DFT results

Formula, Symmetry, System, Theory, Remark, Result
MoCoSi, F-43m, same cell size and shape as HfCoSi, DFT (PBEsol), -, DOS near EF (about ±0.2 eV) 1.379 states/eV per atom; mean Fermi speed 1.591 10⁵ m/s; largest single-site spin moment (m_max) 0.447 Bohr magnetons; Drude plasma energy ħω_p averaged over directions 3.039 eV; (ρλ)_avg over directions 12.13 10⁻¹⁶ Ω m²
MoNbN2, P4/mmm, same cell size and shape as HfNbN2, RPBE, -, DOS near EF (about ±0.2 eV) 0.744 states/eV per atom; mean Fermi speed 4.790 10⁵ m/s; largest single-site spin moment (m_max) 0.000 Bohr magnetons
TaTiN, P4/nmm, ε_biax = +1% in the (100) plane, DFT (PBEsol), -, DOS near EF (about ±0.2 eV) 0.983 states/eV per atom
Hf2Ti7, Amm2, -, DFT-LDA, -, DOS near EF (about ±0.2 eV) 0.945 states/eV per atom
Zr2NbN3, P-3m1, -, DFT (PBEsol), -, DOS near EF (about ±0.2 eV) 0.374 states/eV per atom
Sc2MgTl, Fm-3m, same cell size and shape as Li2MgTl, DFT (PBE), -, DOS near EF (about ±0.2 eV) 0.949 states/eV per atom; mean Fermi speed 1.791 10⁵ m/s
NdRh3C, Pm-3m, ε_biax = -0.75% in the (001) plane, revPBE, doubtful, DOS near EF (about ±0.2 eV) 0.175 states/eV per atom
Zr3CN, R3c, ε_biax = +1% in the (10-10) plane, DFT (PBE), -, DOS near EF (about ±0.2 eV) 0.774 states/eV per atom; strain energy Es 2.854 meV per atom; direction-averaged in-plane stress σip (positive for tension) 3.061 GPa
TaWN2, P3m1, -1% strain applied along the [0001] axis, DFT-LDA, -, DOS near EF (about ±0.2 eV) 0.685 states/eV per atom; mean Fermi speed 3.047 10⁵ m/s; strain energy Es 1.130 meV per atom; uniaxial normal stress (compression negative) -3.225 GPa
NbSiC2, P3m1, -, rSCAN, -, DOS near EF (about ±0.2 eV) 0.201 states/eV per atom
simple cubic Sb, -, -, DFT (PBEsol), -, DOS near EF (about ±0.2 eV) 0.474 states/eV per atom; mean Fermi speed 16.02 10⁵ m/s
CuAgIn5Sn, P4mm, -, DFT (r2SCAN), doubtful, DOS near EF (about ±0.2 eV) 0.338 states/eV per atom
CuBeP, P4/nmm, -, DFT (PBEsol), -, DOS near EF (about ±0.2 eV) 0.168 states/eV per atom
L12 PdCu3, Pm-3m, ε_biax = -1.5% in the (001) plane, revPBE, -, DOS near EF (about ±0.2 eV) 0.365 states/eV per atom; mean Fermi speed 7.090 10⁵ m/s
Ta4N, Pm-3m, -, WC, -, DOS near EF (about ±0.2 eV) 0.685 states/eV per atom
TaNbRu2, P4/mmm, -1.6% biaxial strain in the (001) plane, DFT (PBEsol), -, DOS near EF (about ±0.2 eV) 0.834 states/eV per atom; mean Fermi speed 4.178 10⁵ m/s; direction-averaged in-plane stress σip (positive for tension) -4.798 GPa